orthorhombic Mo1 Nb2 Si6 (C222) was studied in PET-OMAD-S (machine-learned potential), where its energy of formation equals -0.62 eV/atom.
Within HSE06, tetragonal La1 Pb1 Zr1 (P4/nmm) is found to have a density of states within about 0.4 eV of the Fermi level of 0.858 states/eV per atom.
hexagonal B4 Ta1 Y1 (P6/mmm) was studied in optB88-vdW, where its computed band gap equals 0.00 eV.
Within HSE06, monoclinic Hg1 Mg1 S2 (Cm) is found to have an energy of formation of -0.91 eV/atom.
Within r2SCAN-L, hexagonal Ag1 Cu1 P2 Sr2 (P$\bar{6}$m2) (remark: doubtful: the gap is so narrow that the bands may be inverted) is found to have a hole mass (harmonic mean over directions) of 0.137 m_e.
tetragonal Pd2 Zn1 Zr3 (P4mm) was studied in r2SCAN+D3(BJ), where its volume equals 18.2 Å³/atom.
Within HSE06, GaAlPSb (Pmc21) is found to have a lowest optical phonon at the zone centre (negative if imaginary) of 58.16 cm⁻¹.
Within LDA, orthorhombic iodine(III) fluoride (IF$_3$) (Cmc2$_1$) (remark: doubtful) is found to have a lowest optical phonon at the zone centre (negative if imaginary) of 101.7 cm⁻¹.
Within r2SCAN, In2Ga2Sb3As (P3m1) (+1.5% biaxial strain in the (0001) plane) is found to have a volume of 31.2 Å³/atom.
Within WC, orthorhombic C3 Nb2 W1 (Amm2) is found to have a density of states within about 0.2 eV of the Fermi level of 0.627 states/eV per atom.
hexagonal close-packed titanium (-0.8% strain applied along the [1$\bar{1}$00] axis) was studied in PBEsol, where its mean transverse strain equals 0.245 %.
Within r2SCAN, orthorhombic Au1 Lu1 S1 Sr1 Te2 (Cmcm) (remark: doubtful) is found to have a mean electron mass of 0.61 m_e.
Within r2SCAN+SOC, In3BN2P2 (P-4m2) (-1.5% biaxial strain in the (001) plane) is found to have a density of states within about 0.2 eV of the Fermi level of 0.112 states/eV per atom, an energy relative to the unstrained cell of 3.907 meV/atom and a mean in-plane stress, positive in tension of -2.517 GPa.
Within LDA, cubic dinickel phosphide (Ni$_2$P) (Fm$\bar{3}$m) is found to have an energy of formation of -0.59 eV/atom. In experiments on Ni2P (P-62m), the formation enthalpy is -44 kcal/mol (298 K).
orthorhombic Mo5 Ta1 (Cmmm) ((001) plane strained biaxially by +2%) was studied in r2SCAN+SOC, where its volume equals 16.3 Å³/atom.
monoclinic In4 S1 Se5 (Cm) (+2.4% strain applied along the [010] axis) was studied in PET-OMat-S+D3(BJ) (machine-learned potential), where its volume equals 25.2 Å³/atom.
Within OFR2, tetragonal Hf1 In3 Mg1 Zr1 (I4/mmm) is found to have a density of states within about 0.4 eV of the Fermi level of 0.514 states/eV per atom.
Within r2SCAN, monoclinic Ag1 Hg1 P1 Te4 (Pc) is found to have a hole mass (harmonic mean over directions) of 0.206 m_e.
Within PBEsol, monoclinic Ga3 In1 Zn1 (Cm) is found to have a bulk modulus of 58 GPa.
Within LDA, rhombohedral Al2 P1 Sb1 (R3m) is found to have an energy of formation of -0.34 eV/atom.
monoclinic Li1 Na1 Pb1 Se4 Zn1 (Pc) was studied in r2SCAN, where its energy of formation equals -0.81 eV/atom.
trigonal C3 Ta1 Ti4 V1 (P3m1) was studied in HSE06 (remark: doubtful: it includes the strain energy of another functional's geometry), where its energy of formation equals -0.71 eV/atom.
monoclinic Ni6 Rh3 Sc2 Y1 (C2/m) was studied in PBEsol, where its computed band gap equals 0.00 eV.
tetragonal Al2 Co3 V1 (P4/mmm) (+2.4% strain applied along the [001] axis) was studied in PBEsol+SOC, where its density of states within about 0.2 eV of the Fermi level equals 0.851 states/eV per atom, its largest spin moment on one atom equals 0.606 μB and its largest orbital moment on one atom, in size equals 0.017 μB.